First-principles data

Task: estimate the r²SCAN+rVV10 result for Y on As's site in monoclinic As2Se3 (space group P21/c) (on the 4e site with 3 Se neighbours at a mean 2.42 Å).
Answer: shortest Y–Se separation, defect charge +2 2.83 Å, Δr(Y) from the lattice site, q = +2 1.23 Å, shortest Y–Se separation, defect charge 0 2.76 Å and Δr(Y) from the lattice site, q = 0 0.74 Å

Task: estimate the HSE06-D3(BJ)//r²SCAN+rVV10 result for the reaction [C2H3O2]* + Ru(C6H6)(chd) → [C2H3O2]Ru(C6H6)* + chd (Ru(C6H6)(chd) = (benzene)(1,3-cyclohexadiene)ruthenium) at a full inhibitor layer of acetic acid (bound by AcOH + OH* → C2H3O2* + H2O; 3.4 per nm²), less one molecule per cell, on amorphous SiO2 with 4.1 OH per nm² (1.45 nm² cell) (remark: not checked against measurements; from a constrained structure, not a true saddle; one patch of a glass that a learned potential made; the constraint may raise the top; the slab has a lower form; the true top may be higher).
Answer: apparent activation energy relative to the separated reactants 2.54 eV and activation energy E_a referenced to the adsorbed state 3.34 eV

Task: estimate the r²SCAN+rVV10 result for acetone adsorbed on clean (0001) facet of Ru (1.01 nm² cell).
Answer: shortest C–Ru distance between the molecule and the surface (C in the molecule, Ru in the surface) 2.13 Å, shortest O–Ru distance between the molecule and the surface (O in the molecule, Ru in the surface) 2.16 Å, largest C-O bond stretch on adsorption 17 % and net molecular charge in the adsorbed state (Bader partitioning) -0.61 e

Task: estimate the RPBE//r²SCAN+rVV10 result for the reaction Si3H8(g) → SiH(SiH3)2* + H* (dissociative adsorption) at neighbouring atoms of two dimers in one row (bare Ge and bare Ge) on clean (001) surface of silicon with 2×1 periodicity (2.36 nm² cell) (remark: not checked against measurements).
Answer: reactant adsorption energy (negative if bound) 0.22 eV

Q: What does harmonic transition-state theory on optB88-vdW//rev-vdW-DF2 give for the surface reaction SiH₂N(CH₃)₂_ads → N(CH₃)₂_ads + SiH₂_ads over Mo(111) (remark: the same calculation in rev-vdW-DF2 missed its lab check on barriers)?
A: The log10 of the forward rate constant in s⁻¹ at 200 °C is 7.8, the log10 of the forward rate constant in s⁻¹ at 300 °C is 8.9, the log10 of the forward rate constant in s⁻¹ at 400 °C is 9.6 and the log₁₀(k_−1/s⁻¹), reverse step, per site with θ = 1 for each reacting adsorbate, T = 300 °C is 7.0.

Task: estimate the ωB97X-D3(BJ) result for the transition state of the gas-phase ligand exchange MoH2Cp2 + AlH3 → MoH3Cp + AlH2Cp (triplet path).
Answer: magnitude of ν_imag 130 cm⁻¹, Mo–Al distance for the extra bond between the two reactants 2.64 Å, MBO of the extra Mo–Al bond between the two reactants 0.50, H–Al distance for the extra bond between the two reactants 1.76 Å, MBO of the extra H–Al bond between the two reactants 0.43 and sum of Hirshfeld charges on the atoms of the first reactant 0.14 e

Task: estimate the rev-vdW-DF2 result for Nb_W+V_Se defect complex in free-standing 2H-WSe₂ single layer (remark: a carrier spreads over the cell; not checked against measurements).
Answer: binding energy (energy released on pairing) for neutral pair from neutral constituents 0.04 eV

Task: estimate the r²SCAN ΔSCF result for an O atom (neighbours Ga at 1.83 Å (which has 4 O), Zn at 2.01 Å (4 O), In at 2.16 Å (6 O), In at 2.51 Å (6 O); 3.5 Å from the defect) at an O vacancy holding one H (charge -1; as H on metal; the missing O was bonded to 3 In and 1 Zn; nearest metals In at 2.0 Å, In at 2.1 Å, Zn at 2.3 Å, In at 2.5 Å and Zn at 3.3 Å) in amorphous In-Ga-Zn-O (In:Ga:Zn = 2:1:1) (remark: not checked against measurements; a learned potential made the glass; it may ionize in a larger cell; metals trap two of the electrons, and in HSE06 such forms are almost never as stable as charge +1; includes a lasting rearrangement of the glass; without the cell's charged background, about 0.2 eV higher per unit of positive charge).
Answer: XPS chemical shift ΔE_b of the O 1s level relative to its mean in the defect-free film 0.37 eV

Q: What does LAK on r²SCAN geometries give for an H atom (of a hydroxyl; nearest O at 0.991 and 1.71 Å; its O has Ga at 1.87 Å (which has 4 O), In at 2.21 Å (6 O)) at interstitial H (charge +1; as a hydroxyl; nearest metals Ga at 2.4 Å, Ga at 2.5 Å, In at 2.5 Å, In at 2.6 Å and Zn at 3.3 Å) in non-crystalline InGaZnO₄ (remark: such values missed their lab check, which had only other elements; a learned potential made the glass)?
A: The ²H C_Q is 0.207 MHz and the quadrupole asymmetry parameter η is 0.14.

Task: estimate the one-shot HSE06 on r²SCAN+rVV10 orbitals and geometries result for a free-standing (110) film of 6 cation layers cut from tetragonal (P42/nmc) HfO2 (indexed on a 3.6 × 3.6 × 5.2 Å cell, with 1 × (O replaced by 2 Cl) on each face per 26 Å² cell) (remark: not checked against measurements; the film left that phase as it relaxed, and what it became depends on the search; the k-mesh can miss a band edge).
Answer: mean IE of the two faces 8.96 eV, mean of the top- and bottom-surface EAs 4.33 eV and calculated band-gap energy (counting any surface states) 4.63 eV

Q: What does r²SCAN+rVV10 give for a C atom (bonded to H, 2 C and Co; one of 5 alike) of intact adsorbed CoCp(CO)2 on bare RuAl(110) (coverage 1.00 per nm²)?
A: The C–H bond length is 1.08 Å, the shortest C–C bond length is 1.41 Å, the maximum C–C bond length is 1.43 Å, the C–Co bond length is 2.14 Å and the z − z(top heavy atom of the adsorbate-free surface) is 3.1 Å.

Q: What does rev-vdW-DF2 give for SiF3 adsorbed on Si-terminated Mo3Si(110)?
A: The nearest surface Mo distance from adsorbate Si is 2.54 Å and the r(F–Si) within the adsorbate is 1.62 Å.